DFT results

Ca₃LaRh₄Sn₈ intermetallic in Cm | PBEsol | E_form -0.73 eV/atom
Fr₂AsCl₅ in I4mm, neutral Vac_Cl center (site 1 of 2), 32-atom supercell | r²SCAN | total spin moment per cell 1 μB | maximum local spin moment 0.481 μB
FePd₆In intermetallic in P4/mmm, Zn_In center, 1/4 substitution | r²SCAN | electronic density of states near the Fermi level (within about 0.4 eV) 0.673 states/eV per atom | spin polarisation of the electronic states near the Fermi level -17.18 % | total spin moment per cell 18.45 μB | maximum local spin moment 3.586 μB
strontium tantalum niobium oxide Sr₂TaNbO₇ in Amm2 | PBEsol (remark: doubtful: the cell and its end members may not have kept one structure) | excess enthalpy over a mechanical mixture of Cmcm Sr₂Ta₂O₇ and Cmcm Sr₂Nb₂O₇ 0.176 meV atom⁻¹